| formula | symmetry | case | functional | remark | result | observed |
|---|---|---|---|---|---|---|
| cubic TiMnCoGe | F-43m | - | PBEsol+DMFT | - | largest persistent d-electron local moment in the paramagnet 0.086 Bohr magnetons; maximum instantaneous local moment of a d shell 1.775 Bohr magnetons | - |
| Hf3Ti2In3 | P63/mcm | - | PBEsol | - | density of states within about 0.4 eV of the Fermi energy 1.046 states/eV per atom | - |
| MgY3O | C2/m | B substituting for O, 1 in 7 | HSE06 | - | ΔE_sub 5.3 eV | - |
| TiCu2Al | Fm-3m | - | HSE06 | doubtful: it includes the strain energy of another functional's geometry | E_f -0.3 eV/atom | - |
| monoclinic ordered Hf3.5Ti0.5C3N | Cm | neutral N-site vacancy (site 1 of 2), 32-site supercell, all Δμ = 0 relative to the elemental phases | PBEsol | - | defect formation enthalpy ΔH_f 3.5 eV | - |
| hexagonal ZrCoC | P-62m | - | PBEsol | - | E_f -0.4 eV/atom | - |
| trigonal Cd6SSe5 | P31m | neutral Se-site vacancy (site 2 of 2), 36-site supercell, all Δμ = 0 relative to the elemental phases | HSE06 | - | defect formation enthalpy ΔH_f 3.2 eV | - |
| monoclinic Ba4LaRu3O12 | C2/m | - | HSE06 | - | density of states within about 0.4 eV of the Fermi energy 0.035 states/eV per atom; spin polarization P close to the Fermi level -1.42 %; maximum spin magnetic moment on a single atom 1.661 Bohr magnetons | - |
| rhombohedral RuAgF6 | R-3 | neutral Ru-site vacancy, calculated in a cell of 32 atoms | AM05 | doubtful: the moment doesn't fit the electron count, so bands are partly filled on this k-mesh | net μ_spin per cell 7.822 Bohr magnetons; maximum spin magnetic moment on a single atom 1.798 Bohr magnetons | - |
| TiMo6 | Fmmm | (001) surface, 15.4 Å film | N12 | - | density of states within about 0.2 eV of the Fermi energy 0.845 states/eV per atom | - |
| cubic CaCo3V4O12 | Im-3 | neutral Co on the vanadium site, 40-site supercell, all Δμ = 0 relative to the elemental phases | r2SCAN | doubtful | defect formation enthalpy ΔH_f 3.5 eV | - |
| trigonal BaIrPtO6 | P312 | neutral Ba self-interstitial, 27-site supercell, all Δμ = 0 relative to the elemental phases | SevenNet-0 (machine-learned potential) | - | defect formation enthalpy ΔH_f -3.4 eV | - |
| monoclinic GeBi4S7 | Cm | neutral Bi-site vacancy (site 4 of 4), calculated in a cell of 36 atoms | HSE06 | doubtful | theoretical widest band gap in the vicinity of the Fermi level 0.703 eV | - |
| monoclinic Tl5BiSe4(100) surface | C2/m | slab thickness = 8.4 Å | LDA | - | E_vac − E_CBM 4.0 eV | - |
| monoclinic Mo2N3 | Cm | neutral C at an interstitial site, calculated in a cell of 30 atoms | HSE06 | doubtful | net μ_spin per cell 0.250 Bohr magnetons; maximum spin magnetic moment on a single atom 0.224 Bohr magnetons | - |
| trigonal NbMo3Al2C2 | P3m1 | Sn substituting for Al (next to 6 Al, 3 Mo and 3 Nb), site fraction 1/8 | r2SCAN | - | density of states within about 0.4 eV of the Fermi energy 0.536 states/eV per atom | - |
| rhombohedral In3GaAl3N7 | R3m | neutral In-site vacancy (site 3 of 3), 42-site supercell, all Δμ = 0 relative to the elemental phases | PET-OMat-S (machine-learned potential) | - | defect formation enthalpy ΔH_f 5.5 eV | - |
| YNb2B6 | P6/mmm | (10-10) surface, 18.8 Å film | r2SCAN+SOC | - | density of states within about 0.2 eV of the Fermi energy 0.234 states/eV per atom | - |
| orthorhombic Rh5Al | Cmmm | Pb substituting for Al, site fraction 1/6 | PET-MAD-S 1.6 (machine-learned potential) | - | ΔE_sub 2.6 eV | - |
| TaWMoSi6 | I4mm | (110) surface, 4.5 Å film | r2SCAN+SOC | - | workfunction 4.4 eV | - |
| TaMo7 | R-3m | - | PBEsol | - | volume 16 Å^3/atom | - |
| monoclinic iron phosphate | C2 | As substituting for P, site fraction 1/4 | HSE06 | - | theoretical widest band gap in the vicinity of the Fermi level 4.369 eV; theoretical highest occupied to lowest unoccupied eigenvalue gap 4.369 eV; net μ_spin per cell 0.000 Bohr magnetons; maximum spin magnetic moment on a single atom 4.190 Bohr magnetons | - |
| rhombohedral NpB2C | R-3m | F substituting for B, site fraction 1/12 | PBEsol | - | density of states within about 0.4 eV of the Fermi energy 1.271 states/eV per atom; spin polarization P close to the Fermi level 72.49 %; net μ_spin per cell 19.67 Bohr magnetons; maximum spin magnetic moment on a single atom 2.891 Bohr magnetons | - |
| Cd2HgZn2S5 | Cm | (010) surface, 6.0 Å film | r2SCAN+D3(BJ)-ATM | - | E_vac − E_CBM 4.0 eV | - |
| CsKAs2F8 | C2 | - | B1WC | doubtful: it includes the strain energy of another functional's geometry | mixing energy relative to CsAsF4 and KAsF4 in the C2 structure 1.263 meV/atom | - |
| SiGe | Pmmn | Bi substituting for Si, 1 in 16 | r2SCAN-L | doubtful: it includes the strain energy of another functional's geometry | ΔE_sub 1.5 eV | - |
| 2H-niobium ditelluride | - | - | LDA (VWN) | - | density of states within about 0.2 eV of the Fermi energy 0.930 states/eV per atom | - |
| ZnPS3 | - | ultrathin sheet | HSE06 | - | theoretical widest band gap in the vicinity of the Fermi level 4.265 eV; theoretical highest occupied to lowest unoccupied eigenvalue gap 4.265 eV | - |
| orthorhombic Au3Sb2 | Ibam | As substituting for Sb, site fraction 1/12 | r2SCAN | - | lattice parameter a 6.527 angstrom; b 11.38 angstrom; c-axis lattice parameter 6.026 angstrom; ⟨d⟩ from the doped site to its 7 NNs 2.771 angstrom; per-atom volume change ΔV/V_0 -0.694 % | - |
| 2H-ScCuO2 | P63/mmc | Mo substituting for Sc, site fraction 1/8 | r2SCAN0 | - | theoretical widest band gap in the vicinity of the Fermi level 3.951 eV; theoretical highest occupied to lowest unoccupied eigenvalue gap 3.951 eV; net μ_spin per cell 3 Bohr magnetons; maximum spin magnetic moment on a single atom 2.012 Bohr magnetons | undoped ScCuO2 (phase not stated): optical gap 3.3 eV |
| Fe2ZnAl | I-4m2 | - | r2SCAN+rVV10 | - | net magnetization 1.2 μB per atom | - |
| MgCd4Se5 | I-4 | (100) surface, 19.1 Å film | r2SCAN | - | E_vac − E_VBM 5.8 eV | - |